Hf1 N6 Ti3 Zr2 (space group C2/m), biaxial ε∥ = -0.5%, (001) plane by r2SCAN => longest N–X distance (X = first-shell neighbor) 2.238 Å, (001) out-of-plane strain 0.310 %
γ-P3N5 (space group Imm2), -3.6% biaxial strain in the (001) plane by LDA => longest N–X distance (X = first-shell neighbor) 1.704 Å, (001) out-of-plane strain 1.191 %